crystal  space group  method  volume [Å³ per atom]
TaNbCo₆  No. 123  LDA  11